Simulation summary

Compound & Symmetry & System & Functional & Remark & Result \\
\hline
breakdown of RhH(PF3) already adsorbed on rhodium (111) into RhH* and PF3* & - & - & harmonic transition-state theory on r2SCAN+rVV10//rev-vdW-DF2 & the same calculation in rev-vdW-DF2 missed its lab check on barriers; the slab's lower magnetic state isn't used & log10 of the backward rate constant in s⁻¹ (300 °C, per site at unit coverages) 12.3 \\
low-density amorphous InGaZnO4 (5.53 g/cm³) & - & H atom (neighbours In at 1.97 Å (which has 4 O), In at 1.98 Å (5 O), In at 2.40 Å (4 O); nearest O at 2.43 and 2.50 Å) at an O vacancy holding one H (charge 0; as H on metal; the missing O was bonded to 3 In and 1 Zn; nearest metals In at 1.8 Å, Zn at 2.2 Å, In at 2.5 Å, In at 2.7 Å and In at 2.8 Å) & HSE06 on r2SCAN geometries & not checked against measurements; a learned potential made the glass; it may ionize in a larger cell; this form is never the stable one in HSE06 & isotropic ¹H hyperfine coupling 57.5 MHz; principal ¹H hyperfine value (smallest in size) 53.7 MHz; principal ¹H hyperfine value (middle in size) 54.2 MHz; principal ¹H hyperfine value (largest in size) 64.5 MHz \\
gas-phase reaction Sn(hmds)2 + HF → SnF(hmds) + SiMe3(NHSiMe3) & - & hmds: bis(trimethylsilyl)amido & transition-state theory on r2SCAN-D4//PBE0-D3(BJ) & not checked against measurements; the reactants first form a complex; the barrier from the reactants' complex may be much higher & log10 of the rate per molecule in s⁻¹ under 100 Pa of the co-reactant (300 °C) 6.2; log10 of the rate per molecule in s⁻¹ under 100 Pa of the co-reactant (400 °C) 5.6 \\
amorphous SiO_x (x = 1.5) in a supercell of composition Si44O66 & - & reaction Si-O + HF → Si-F + H-O of one molecule with one Si-O bond, for a single 1.66 Å bond selected for its low transition-state energy, attacked Si coordinated by 3 O and 1 Si, leaving O by 2 Si, Si–O–Si angle 121° & r2SCAN+rVV10 & this method missed its lab check on reaction energies; the glass is a bond-switching model & free energy of reaction (each gas at 1 bar, 25 °C) 0.08 eV; free energy of reaction (each gas at 1 bar, 400 °C) 0.63 eV; free energy of reaction (each gas at 1 bar, 900 °C) 1.32 eV \\
bare ruthenium (0001) substrate & - & band of the umbrella of CH3 bonded to three Ru (one mode per cell) at the reacting site before the step Me* + H* → CH4 (earlier: CH4 dissociates at a bond to H), in-plane cell area of 1.0 nm² & rev-vdW-DF2 & not checked against measurements & infrared intensity (per cell, field normal to the surface) 18 km/mol \\
atomic O adsorbed on bare diamond(100), with symmetric dimers (2×1) & - & adsorbate density 0.99 nm^-2 & r2SCAN+rVV10 & - & shortest bond from adsorbate O to surface C 1.43 Å \\
a-Al2O3/a-In3GaZn2O8 stack & - & Al atom (bonded to 4 O at 1.74 to 1.80 Å; 2.3 Å into the amorphous Al2O3 from the interface) in a stack & hybrid DFT (HSE06) & one small model of the interface & intrinsic-atomic-orbital (IAO) charge of Al (ground state) 1.35 e \\
wurtzite GaN co-doped with Zn (12.5% of cation sites) and W (4.17% of cation sites) & - & relaxed lattice parameters and positions (zero stress), one Ga40Zn6W2N48 SQS, no configurational averaging & hybrid DFT (HSE06) & not checked against measurements & longitudinal sound speed along c at open circuit 7.43 km/s \\
the reaction Mo((CH3)3CN)2* → Mo(CH3C(CH2)(CH3)N)((CH3)3CN)* + H* on Mo(111) & - & - & optB88-vdW//rev-vdW-DF2 & the same calculation in rev-vdW-DF2 missed its lab check & activation barrier from the adsorbed reactant 0.82 eV \\
gaseous GaCl2(NHtBu) & - & name: (tert-butylamido)dichlorogallium & B2GP-PLYP-D3(BJ)//ωB97X-D3(BJ) & not checked against measurements; the ion is at best metastable & adiabatic ionization energy 8.67 eV \\
self-supporting (001)-cut sheet of tetragonal anatase (I41/amd) TiO2 made up of 6 layers of cations & - & 2×2 slab, +2 O (as peroxide) per surface per 57 Å² cell & one-shot HSE06 on r2SCAN+rVV10 orbitals and geometries & not checked against measurements; these methods wrongly put other TiO2 phases below rutile & energy relative to the bulk rutile (P42/mnm) phase and free O2 at 0 K 261.7 meV per cation; energy of the crystal that it was cut from relative to the bulk rutile (P42/mnm) phase -90.5 meV per cation \\
Cu (copper) & - & substitutional rhodium dopant & DFT-PBEsol & this method missed its lab check & isotropic principal value of the elastic dipole (positive if it expands the crystal) 3.0 eV \\
(01-12) GaF3 at the fivefold site & - & reaction Ga(acac)* + F* + Hacac(g) → Ga(acac)2* + HF(g) at a top Ga atom (originally bonded to 5 F), surface area of 2.01 nm² per cell & HSE06-D3(BJ)//r2SCAN+rVV10 & not checked against measurements; a state may be metastable & reaction energy of the ligand's uptake 0.30 eV \\
splitting of the Sn–N bond of Sn(OH)3-NHSn(OH)3 (a molecular model of the oxidised surface of tin nitride) on reaction with H3PO4 in water & - & extra explicit waters: 3, etchant: 1 M, path: new group binds to the metal first & ωB97M-V/C-PCM//B3LYP-D4 & this method missed its lab check; no saddle was found, so a constrained structure stands in for it; includes the metal's uptake of water; the metal may hold too few waters; forms with a further bridge, which can be much lower, were left out & Gibbs energy of the second transition state relative to the separated reactants (Sn-N breaks, 25 °C) -62.1 kJ/mol \\
the reaction acac* + O* → CH3C(O)CHC(CH2)O* + OH* on Co(0001) & - & acac: acetylacetonate & harmonic transition-state theory on r2SCAN+rVV10//rev-vdW-DF2 & the same calculation in rev-vdW-DF2 missed its lab check on barriers; the barrier may be too low, as DFT didn't follow the whole path & log10 of the forward rate constant in s⁻¹ (200 °C, per site at unit coverages) 3.3; log10 of the forward rate constant in s⁻¹ (300 °C, per site at unit coverages) 5.0; log10 of the forward rate constant in s⁻¹ (400 °C, per site at unit coverages) 6.2; log10 of the backward rate constant in s⁻¹ (300 °C, per site at unit coverages) 5.1 \\
the CsCl-type IrAl(110) / 7.9 F atoms per nm² / CsCl-type IrAl(110) junction & - & listed from the bottom up, close-packed rows parallel & r2SCAN + Landauer transport & this method missed its lab check on sharp joins of pure metals; an idealized interface; a lower structure may exist & specific resistance 11.6 fΩ m²; mean electron reflection probability 78.1 %; Landauer conductance per area 0.06742 ×10¹⁵ S/m² \\
pre-reaction complex of the gas-phase addition MoO2Br2 + N2H4 → MoO(NH2NH)(OH)Br2 & - & singlet state & ωB97X-D3(BJ) & - & entropy at 298 K and 1 bar relative to the separated reactants -166.7 J/(mol K); total Hirshfeld charge on the first reactant's atoms -0.28 e \\
an isolated pair of neutral S and Ti atoms & - & lowest electronic state found, head-on collision, by centre-of-mass energy & scalar-relativistic LDA & not checked against measurements & distance of closest approach (at 1 eV) 1.516 Å; distance of closest approach (at 3 eV) 1.469 Å; distance of closest approach (at 10 eV) 1.354 Å; distance of closest approach (at 30 eV) 1.165 Å; distance of closest approach (at 100 eV) 0.918 Å; distance of closest approach (at 300 eV) 0.695 Å \\
gaseous Al(O2CH)3 & - & name: tris(formato)aluminium & ωB97M-V//ωB97X-D3(BJ) & the ion is at best metastable & C 2p share of the extra electron's orbital in the rearranged anion 53 %; O 2p share of the extra electron's orbital in the rearranged anion 31 %; C 2s share of the extra electron's orbital in the rearranged anion 6 %; root-mean-square radius of the extra electron's orbital in the rearranged anion 1.4 Å \\
rupture of the Si–Si bond in SiH2(SiH3)-SiH3 (a cluster representing silicon) by hydrolysis in aqueous medium with HF as promoter & - & direct mechanism with no adduct intermediate, 3 additional explicit waters, etchant concentration 1 mol/L & ωB97M-V/C-PCM//B3LYP-D4 & this method missed its lab check & Gibbs energy of the reactant complex relative to the separated reactants (25 °C) 35.6 kJ/mol; Gibbs energy of the transition state relative to the separated reactants (Si-O forms, Si-Si breaks and 4 H transfers, 25 °C) 147.2 kJ/mol; Gibbs energy of the product complex relative to the separated reactants (25 °C) -36.6 kJ/mol \\
wurtzite Al0.75Sc0.25N with Zn on 18.8% of the cation sites and compensating vacancies on 6.25% of the N sites & - & stress-free, one quasi-random Al27Sc12Zn9N45 cell & r2SCAN+rVV10 & - & density 3.673 g/cm³; effective polar phonon frequency (perpendicular to c) 588 cm-1; effective polar phonon frequency (along c) 454 cm-1 \\
beta-silicon carbide & - & silicon vacancy defect, lowest-energy configuration for each charge state & DD-r2SCAN & the same atoms are lower as another defect; not checked against measurements & lowest principal value of the elastic dipole (positive if it expands the crystal) (charge +1, Fermi level at the valence band top) 2.4 eV; middle principal value of the elastic dipole (positive if it expands the crystal) (charge +1, Fermi level at the valence band top) 4.7 eV; highest principal value of the elastic dipole (positive if it expands the crystal) (charge +1, Fermi level at the valence band top) 8.0 eV \\
the gas-phase dissociative ionization e⁻ + Si(OH)2(OMe)2 → Si(OH)(OMe)2 + OH⁺ + 2 e⁻ & - & - & B2GP-PLYP-D3(BJ)//ωB97X-D3(BJ) & not checked against measurements & thermochemical threshold energy at 0 K 18.76 eV \\
ZnO (zinc oxide) & - & substitutional cadmium on the zinc site, electrically neutral, 1x10^20 defects/cc & HSE06 (partly with r2SCAN force constants) + T-matrix and Boltzmann transport & the same calculation in r2SCAN missed its lab check & mean phonon-defect scattering rate from the mass change alone (1.5 THz) 0.59 ns⁻¹; mean phonon-defect scattering rate from the mass change alone (2 THz) 2.8 ns⁻¹; mean phonon-defect scattering rate from the mass change alone (3 THz) 26 ns⁻¹; mean phonon-defect scattering rate from the mass change alone (4 THz) 17 ns⁻¹ \\
Si-terminated tetragonal WSi2(112) with one W atom 5.1 Å below the surface replaced by Ag & - & - & BEEF-vdW on rescaled rev-vdW-DF2 geometries & the same calculation in rev-vdW-DF2 missed its lab check on pure metals & substitution energy (Ag taken from solid Ag, W returned to solid W) 3.43 eV \\
HF adsorbate on Si–CH3-functionalized α-cristobalite SiO2(101) (Si–CH3: 4.9 nm⁻²) & - & molecularly adsorbed at 0.61 per nm² & r2SCAN+rVV10 & - & deformation energy of the surface 0.06 eV; deformation energy of the adsorbate 0.02 eV; interaction energy of the deformed adsorbate and surface -0.55 eV; nonlocal dispersion term of the adsorption energy -0.09 eV; zero-point energy change on adsorption 0.07 eV; highest harmonic wavenumber of the adsorbate 3606 cm-1 \\
fluorinated rutile SnO2(110), with 4.7 terminal F and 4.7 bridging F per nm² & - & etch step *SnF + *O + HF(g) + HF(g) → *SnF-F + *O-H + HF(g) (HF splitting its H-F bond over SnF and O, with a second HF as the proton's relay), simulation cell of 1.29 nm² & HSE06-D3(BJ)//r2SCAN+rVV10 & sensitive to the slab's thickness; the saddle covers only a later part of the step & theoretical gap of the thin slab with its surface states (at the transition state) 3.22 eV \\
anatase TiO2 with 2 Ga for Ti and 2 Sb for Ti in 8 formula units & - & lowest arrangement found, stress-free, space group P2, the ideal anatase cell's axes a ≤ b, single domain at 0 K and fixed strain & DFT-PBEsol & the same calculation in r2SCAN+rVV10 missed its lab check & mean static permittivity 20.6; static permittivity along a 21.8; static permittivity along b 21.8; static permittivity along c 18.2 \\
AlN (aluminum nitride) & P63mc & periodically ordered alloy containing 1 Sc_Al per 6 Al lattice sites, wurtzite-type, uncharged Al5ScN6 cell in space group P31m, under pure shear stress along [-12-10] on (10-10), remaining stresses relaxed & DFT (r2SCAN) & not checked against measurements; earlier instabilities weren't tested & ideal shear strength (first peak of the true stress) 14.8 GPa; engineering shear strain at the peak stress 22.3 %; change in the ideal shear strength from the pure host's -25.8 % \\
Pca21-phase Hf0.5Zr0.5O2 with aluminum on 6.25% of its cation sites, 1.56% of its O sites vacant to compensate and a further 1.56% vacant without compensation & - & zero stress, one Hf15Zr15Al2O62 SQS supercell, coherent switching, oxygen moving across the cation planes, Pbcm pathway & r2SCAN+rVV10 & - & volume per cation site (at the transition state) 32.31 Å³; theoretical band gap (at the transition state) 1.3 eV \\
freestanding (100)-oriented monoclinic ZrO2 (P21/c) thin film with a thickness of 3 cation layers & - & unpassivated & HSE06 on r2SCAN+rVV10 geometries & not checked against measurements & surface energy (mean of both faces) 2.0 J/m2; energy relative to the bulk monoclinic (P21/c) phase 1146.3 meV per cation; magnitude of the difference between its faces' vacuum levels 1.24 eV \\
the reaction SiH3SiH2* → SiH3* + SiH2* on Si-terminated PtSi(011) (axes b < a < c) & - & - & rev-vdW-DF2 & - & Si-Si distance in the transition state (breaking bond) 2.64 Å; magnitude of the transition state's imaginary frequency (rigid slab) 118 cm-1; net Bader charge on the adsorbate in the transition state 0.41 e; zero-point correction to the forward barrier -0.04 eV \\